amorphous In-Zn oxide (In:Zn = 2:1), O atom (bonded to 2 In and 2 Zn; to 3 In and 2 Zn without the defect; 2.59 Å from the defect) at interstitial H (charge -1; as H on metal; nearest metals In at 1.9 Å, In at 1.9 Å, In at 2.5 Å, In at 3.1 Å and In at 3.4 Å) by DFT (r2SCAN) (remark: not checked against measurements; a learned potential made the glass; the structure isn't a minimum in HSE06; usually not the lowest form at this charge; includes a lasting rearrangement of the glass; without the cell's charged background, about 0.2 eV higher per unit of positive charge; with the core hole its sign may differ) -> initial-state O 1s core-level shift (CLS) from the mean O binding energy in the defect-free film 0.19 eV, O 1s binding energy shift without final-state effects, relative to the same atom in the absence of the defect -0.03 eV
zirconium disilicide (ZrSi₂) (No. 63), fluorine hopping between interstitial positions, along the fastest direction [100], p(F₂) = 1 bar, assuming a dilute solution and no compound formation by PBEsol + harmonic transition-state theory on rescaled r²SCAN geometries and vibrations (remark: not checked against measurements; beyond the dilute limit, so only a formal value) -> log10 P (permeability in atoms/m/s, T = 100 °C) 18.5, log10 P (permeability in atoms/m/s, T = 400 °C) 18.4
otherwise H-saturated Ge(110), reaction GeCl3* + H* → GeCl2* + HCl(g) (elimination from an adsorbed fragment; the group's Cl leaves with the other site's H) at two bonded surface atoms (Ge-GeCl3 and Ge-H), 1.36 nm² supercell by HSE06-D3(BJ)//r²SCAN+rVV10 with a ωB97M-V cluster correction (remark: not checked against measurements) -> ΔE‡ 2.10 eV, reverse reaction barrier relative to the adsorbed product state -0.06 eV, overall energy barrier including desorption (largest rise from any state to a later one) 2.41 eV
F-terminated m-HfO₂(1̄11) (18.3 F nm⁻²), N atom (bonded to N and C, and to Hf of the surface) of intact adsorbed benzotriazole, surface coverage 0.76 nm⁻² by r²SCAN ΔSCF on r²SCAN+rVV10 geometries (remark: its lab check passed, but had no case like this; the surface is metastable, as it has a lower form; a bond of the surface opens) -> N 1s core ionization energy (relative to the vacuum level of the surface with no adsorbate, calibrated using one experimental peak) 407.17 eV
H-covered ZrN(100) at a coverage of 28.6 H atoms/nm², starting from the clean surface, 0.84 nm² supercell by r²SCAN+rVV10 (remark: a rebuilt layer, which a real surface needn't reach; from a provisional projection) -> mean ICOHP per H–Zr bond, added H with 2 Zr neighbours -2.30 eV, average H–Zr ICOBI of added H atoms coordinated to 2 Zr 0.40
layered hexagonal AlN alloyed with Zn and Si (16.7% and 16.7% of the cation sublattice, respectively), flat layers imposed, epitaxially strained to the (0001) plane of the wurtzite phase at +2% biaxial strain, single Al₃₂Zn₈Si₈N₄₈ SQS by DFT (r2SCAN) (remark: not checked against measurements) -> ΔE relative to the wurtzite film 388.4 meV per formula unit
gaseous AlCl(OH2), name: aquachloroaluminium by binary-encounter-Bethe (BEB) theory on G0W0 levels//ωB97X-D3(BJ) (remark: not checked against measurements) -> total ionization cross section at an incident electron energy of 70 eV 9.84 Å², total ionization cross section at an incident electron energy of 100 eV 9.25 Å², total ionization cross section at an incident electron energy of 200 eV 7.02 Å², total ionization cross section at an incident electron energy of 500 eV 4.00 Å², total ionization cross section at an incident electron energy of 1000 eV 2.39 Å²
polar Pca2₁ phase of HfO₂ with 6.25 cat.% Gd and compensating vacancies on 1.56% of O sites, uniform switching through the tetragonal structure, (001) film, ε_biax = -1%, one quasirandom Hf₃₀Gd₂O₆₃ cell by DFT (PBEsol) (remark: not checked against measurements; the tetragonal structure is distorted) -> polarization switching barrier 67.5 meV per formula unit, energy difference between the reversed and initial states at fixed dopant positions 22.3 meV per formula unit, spontaneous polarization Ps (half the switched charge along c) 52.0 μC cm⁻²
amorphous multicomponent oxide with In, Ga and Zn cations in a mole ratio of 3:1:2, O atom (bonded to 2 In and 2 Zn; 3.78 Å from the defect) at an O vacancy with one H 2.1 Å away (charge -1; as H on metal; the missing O was bonded to 3 In; the metals nearest to the vacant site are In at 1.8 Å, In at 2.1 Å, In at 2.5 Å, In at 3.7 Å and In at 3.7 Å) by DFT (r2SCAN) (remark: not checked against measurements; a learned potential made the glass; the structure isn't a minimum in HSE06; it may ionize in a larger cell; metals trap two of the electrons, and in HSE06 such forms are almost never as stable as charge +1; without the cell's charged background, about 0.2 eV higher per unit of positive charge; with the core hole its sign may differ) -> initial-state O 1s core-level shift (CLS) from the mean O binding energy in the defect-free film -0.10 eV, O 1s binding energy shift without final-state effects, relative to the same atom in the absence of the defect -0.07 eV
clean Cu(111), N atom (in H3N2; bonded to 2 H and N, and to Cu of the surface) of the adsorbed product of the step N2H4 → NHNH2* + H* (N2H4 dissociates at a bond to H), surface coverage 1.14 nm⁻² by r²SCAN ΔSCF on r²SCAN+rVV10 geometries (remark: the product may have lower forms) -> N 1s binding energy (referenced to the Fermi level, calibrated to one measured line) 400.22 eV
otherwise uncovered (101̄0) surface of AlN, reaction SiH4(g) + NH2* → NH(SiH3)* + H2(g) (exchange with a surface group; the two bonds swap partners) at a surface Al atom, adjacent N-H group, surface supercell of 1.23 nm² by r²SCAN+rVV10 (remark: other bonds change too) -> Bader partial charge of the reacting nitrogen atom at the transition state -1.80 e, Bader partial charge of the reacting silicon atom at the transition state 2.86 e
cubic boron monoarsenide, beryllium atom occupying a boron lattice site complexed with a carbon atom occupying an arsenic lattice site (Be(B)–C(As)), minimum-energy configuration at every charge state by hybrid DFT (HSE06) (remark: not checked against measurements) -> (−/0) acceptor level above the valence band 0.11 eV, pressure derivative of the (0/-1) level position above the valence-band maximum -5 meV/GPa, ∂(E_CBM − ε(0/-1))/∂P -1 meV/GPa
hydroxylated wurtzite ZnO(0001), with 5.6 bridging OH per nm², intact adsorbed BF3, coverage 0.92 per nm² by r²SCAN on r²SCAN+rVV10 geometries (remark: the slab has an unscreened polarization field; a bond of the surface opens) -> E_vac(with adsorbate) − E_vac(without adsorbate) 1.72 eV
balanced reaction Ni(CH₂CHCH₂)₂(g) + 12 H₂O₂(g) ⟶ Ni(s) + 12 H₂O(g) + 5 H₂(g) + 6 CO₂(g) by ωB97M(2) with measured sublimation enthalpies (remark: the same calculation in ωB97M-V missed its lab check) -> heat of reaction at 298 K (ΔH) -38.64 eV
antimony-doped c-SrTiO₃ (Pm-3m) (Sb on 6.25% of Ti sites, 1.0×10²¹ Sb atoms per cm³), periodic dopants in the neutral charge state, lattice vectors of the r2SCAN-relaxed undoped host, spin-orbit effects omitted by DFT (r2SCAN) (remark: the same calculation in HSE06 missed its lab check; forms that distort the whole host were lower) -> computed bandgap shift of the undoped host with the same number of added electrons and a uniform compensating background 0.088 eV, Drude effective mass of the pure host with as many conduction electrons on a homogeneous positive background 0.740 mₑ, Drude plasma frequency of the pristine host with the same electron concentration and a uniform compensating background 1.40 eV
α-cristobalite SiO2(101) with 4.9 single silanols per nm², band of the O-H stretch of hydrogen-bonded OH bonded to Si (mixed with the O-H stretch of hydrogen-bonded OH bonded to Ge; the lower in wavenumber of 2 such; one mode per cell) at the reacting site before the step Ge-O-H* + HfCl4 → Ge-O-HfCl3* + HCl (earlier: GeCl4 binds at O-H and loses Cl as HCl, then H2O replaces the grafted group's Cl with OH, releasing HCl (three times)), 1.6 nm² cell by r²SCAN+rVV10 (remark: such values missed their lab check in r2SCAN+rVV10; rough for a hydrogen-bonded group) -> anharmonic wavenumber estimated from a Morse potential 3204 cm-1